Computed values

compound & symmetry & case & theory & in-plane ρ0 × λ (⊥ c) [10⁻¹⁶ Ω m²] & c-axis resistivity scaling figure of merit (ρ0λ) [10⁻¹⁶ Ω m²] \\
\hline
CHf2O & #164 & lattice fixed to that of Hf2CN & DFT-r2SCAN & 32.39 & 13.97 \\